Computed values

At the r²SCAN+rVV10 level, the etch step (*Ge)(*GeH)2GeH + HF(g) + NH3(g) → (*Ge)(*GeH)2GeF + H2(g) + NH3(g) (HF replacing H, with NH3 as the proton's relay) on Ge(110), with one H on each top Ge atom (1.36 nm² cell) shows a length of the newly formed Ge–F bond in the product of 1.78 Å.
According to r²SCAN+rVV10, the etch step (*Ge)2(*SiF)GeF + F2(g) → (*Ge)2GeF2 + *SiF2 (F2 breaking the Ge-Si dimer bond) on Si0.5Ge0.5(100) 2×1 with a single F bonded to each dimer atom (1.22 nm^2 surface supercell) (remark: one random arrangement of the alloy) has a length of the newly formed Ge-F bond in the product of 1.72 Å and a length of the newly formed Si-F bond in the product of 1.59 Å.